Simulation summary

formula  space group  theory  remark  energy of mixing ΔE_mix (reference states: SrCuAs and SrCuSb, both in space group P4/nmm) [meV/atom]
AsCu2SbSr2  Imma, No. 74  LDA  doubtful: it includes the strain energy of another functional's geometry  8.772